Calculated properties

With RPBE//r2SCAN+rVV10, we obtain for the removal of one surface atom as AlF3(g) on rearranged form of fluorinated α-Al2O3(1-102), with terminal F and bridging F, after replacing 1.6 O per nm² by 2 F each (lateral cell area of 1.22 nm²) (remark: not checked against measurements; a rebuilt layer, which a real surface needn't reach; an upper bound) a removal energy (at the easiest site found, with any ligands taken from the surface) of 2.11 eV.
With LAK with a full core hole on r2SCAN geometries, we obtain for an O atom (neighbours Ga at 1.97 Å (which has 6 O), In at 2.10 Å (5 O), In at 2.19 Å (6 O), In at 2.29 Å (6 O)) in a-In-Ga-O (cation ratio In:Ga = 3:1) (sample 7, generated by quenching, no defect introduced, smeared by 1 eV, energy axis anchored to the peak position measured for ZnO) (remark: not checked against measurements; a learned potential made the glass) a peak cross-section of the O K-edge absorption (1st of 2 peaks) of 1.10 Mb and a peak cross-section of the O K-edge absorption (2nd of 2 peaks) of 0.95 Mb.
Calculations on vacancy-mediated migration of gallium in trigonal tungsten hemicarbide (W₂C) (P3̄1m, #162) (W-site substitutional–vacancy pair, vacancy also on the W site) with r²SCAN (remark: not checked against measurements) yield a solute-vacancy binding energy (positive if they attract) of 0.82 eV.
With r2SCAN+rVV10, we obtain for a loss peak (mostly the antisymmetric N-H stretch of NH2 bonded to two Hf) in the infrared difference spectrum (after less before, reacting groups only, field normal to the surface, 20 cm-1 line width) of the step N-H* + SiMe3(NMe2) → N-SiMe3* + HNMe2 on aminated monoclinic HfO₂(001) with 3.8 bridging NH₂ and 3.8 bridging OH per nm² (lateral cell size 1.1 nm²) (remark: such values missed their lab check in r2SCAN+rVV10; the product may have lower forms) a harmonic wavenumber of 3556 cm-1.